* amorphous InGaZn₄O₇ with an amorphous HfO₂ overlayer, O atom (bonded to 1 H at 0.96 Å, 2 Zn at 2.10 to 2.14 Å and 1 In at 2.28 Å; bonded to the added H; 2.5 Å into the amorphous InGaZn4O7 from the interface) at an O vacancy with added 2 H (charge +4; 1.0 Å into the amorphous InGaZn4O7 from the interface) in a stack: PBEsol ΔSCF on HSE06 geometries (remark: atoms' shifts narrowly missed their lab check; one small model of the interface; includes a wider rearrangement of the stack; the passivant doesn't stay bonded at the defect) EB(O 1s, with defect) − EB(O 1s, same atom without defect) 2.37 eV, initial-state part of the defect-induced O 1s BE shift (same atom, with vs. without the defect) 1.71 eV, final-state term of ΔEB(O 1s) relative to the same atom in the defect-free model 0.66 eV
* amorphous InGaZnO₄ with a low mass density of 5.24 g cm⁻³, In atom (bonded to 4 O; to 5 O without the defect; 3.30 Å from the defect) at interstitial H (charge -1; as a hydroxyl; nearest metals Zn at 2.5 Å, Zn at 2.6 Å, In at 2.8 Å, Ga at 2.9 Å and Zn at 3.1 Å): r2SCAN (remark: not checked against measurements; a learned potential made the glass; the structure isn't a minimum in HSE06; metals trap two of the electrons, and in HSE06 such forms are almost never as stable as charge +1; without the cell's charged background, about 0.2 eV higher per unit of positive charge; with the core hole its sign may differ) ΔEB(In 1s, initial state) with respect to the pristine-film In average -0.04 eV, initial-state In 1s core-level binding energy shift relative to the same atom in the defect-free structure -0.13 eV